GaAl₄Sb₅ (Imm2, no. 44) by the study of doping limits (r2SCAN+rVV10, against HSE06's band edges) → EC − EF at the n-type doping limit 0.068 eV, p-type doping limit above the VBM -0.56 eV
FeIr₃ (Pm3̄m, no. 221), (111) face by RPBE → hydrogen adsorption energy calculated with the RPBE functional -0.34 eV, sulfur adsorption energy calculated with the RPBE functional -2.008 eV, DFT-RPBE ΔΔE_ads(H − S) 1.66 eV
In₄GeSb₂Te (I4̄2m, no. 121) by r2SCAN → elongation ratio of the Wulff shape 1.05, flatness of the Wulff polyhedron 1, largest {hkl} Wulff area fraction 56 %, area-weighted mean surface energy from the Wulff construction 0.47 J/m^2, 5 nm particle formation energy -0.117 eV per atom, equilibrium morphology sphericity 0.93
NbSeS (P3̄m1, no. 164) by r2SCAN+rVV10 (remark: the magnetic order is undecided) → largest atomic magnetic moment 0.45 μ_B, saturation magnetisation μ_0M_s 0.15 T, modulus of the electron spin polarization P(EF) 65 %, magnetic energy difference ΔE = E_other − EFM (lowest-energy other order) 1 meV per magnetic atom
NiZr2S4 (Cm) by r2SCAN → total magnetic moment per atom 0.00 μ_B/atom
LiSb2Te4 (R-3m) by r2SCAN+D4 → E_f -0.32 eV per atom
ZrTiSe₄ (P2/m, no. 10) by r2SCAN+D4 → theoretical min. direct gap 0.27 eV
Pd₃Sb (Pmma, no. 51) by r2SCAN → modulus of rigidity (G) 25 GPa, elastic modulus 70 GPa
Fe₇Co (Im3̄m, no. 229), N in an interstitial position by r2SCAN → binding energy Eb of one inserted N atom 0.01 eV, excess volume of the cell with one added N atom over the pristine cell 3.1 Å3, ΔM_tot of the cell on adding one N atom -1.4 μ_B
barium pentatitanate (BaTi₅O₁₁) (P2₁/c, no. 14), Zn in an interstitial position by r2SCAN, against HSE06's band edges → energy separation between the deepest defect level and the nearest band edge 0.50 eV
Ca₂Mg₃Al (P6₃/mmc, no. 194) by r2SCAN+rVV10 → B0 38 GPa
SrCu6Si2 (P4/mmm) by r2SCAN → B0 107 GPa
Rb2SiAs2 (Ibam) by a fit to the RPA's screening (on r2SCAN's bands) → inverse screening length μ 1.12 Å⁻¹
SrIrAl₄Si₂ (P4/mmm, no. 123) by r2SCAN → volumetric mass density 4.98 g cm⁻³, energy above the lowest-energy combination of other phases -47 meV per atom, cohesive energy per atom 4.69 eV per atom, N(EF) 0.22 per eV per atom
MnPt₃B (Pm3̄m, no. 221), (111) face by r2SCAN (remark: perhaps lowered by a distortion) → surface energy σ 0.84 J/m^2
Pb₂SeS (R3̄m, no. 166) by r2SCAN+rVV10 → volumetric mass density 7.91 g cm⁻³, energy above the lowest-energy combination of other phases 4 meV per atom, cohesive energy per atom 3.66 eV per atom
AuScO₂ (P6₃/mmc, no. 194) by r2SCAN+rVV10 → total magnetic moment per atom 0.00 μ_B/atom
Hf₄C₃ (C2/c, no. 15) by r2SCAN → modulus of rigidity (G) 145 GPa, elastic modulus 348 GPa
Ti₃Pt₇ (C2/m, no. 12), H in an interstitial position by r2SCAN → binding energy Eb of one inserted H atom -0.58 eV, excess volume of the cell with one added H atom over the pristine cell 2.5 Å3, ΔM_tot of the cell on adding one H atom 0.00 μ_B
In₂Hf₄N₃ (P3̄m1, no. 164), (0001) face by r2SCAN → surface energy σ 0.67 J/m^2
Ba₃(PSe₄)(PO₄) (P1̄, no. 2) by r2SCAN → electronic dielectric permittivity εel (r2SCAN meta-GGA) 4.38
CaSmGa (Pnma, no. 62), (201) face by r2SCAN → surface energy σ 0.95 J/m^2
Cd3ZnTe4 (I-42m) by r2SCAN+rVV10 → proportion of the equilibrium crystal habit covered by {001} faces 1.3 %
Ca₂Rh₃Al₅ (Ibam, no. 72), (100) face by r2SCAN → workfunction 2.84 eV
Cu₂HgO₄ (I4₁/a, no. 88) by r2SCAN+rVV10 → volume 10.9 Å³ per atom
Tl2PdBr4 (P4/mmm) by r2SCAN+rVV10 → total magnetic moment per atom 0.00 μ_B/atom
magnesium hafnate (MgHfO₃) (R3c, no. 161) by r2SCAN+rVV10 → E_f -3.52 eV per atom
trinickel boride (Ni₃B) (Pnma, no. 62) by LDA → modulus of rigidity (G) 94 GPa, elastic modulus 253 GPa
FeCo2B (Pnma), (110) surface by RPBE → DFT-RPBE adsorption energy Ead of molecularly adsorbed H₂S -0.45 eV
HoAg₁₆In₁₅Se₁₆S₁₆ (C2, no. 5) by HSEsol → volumetric mass density 5.47 g cm⁻³, energy above the lowest-energy combination of other phases 20 meV per atom
marcasite-type ruthenium dinitride by r2SCAN → E_f 0.26 eV per atom
Zr5BN4 (I4/m), (001) surface by the study of adsorption in HSE06+D4 (starting from r2SCAN's structures) → E_ads(H) from HSE06+D4 -0.37 eV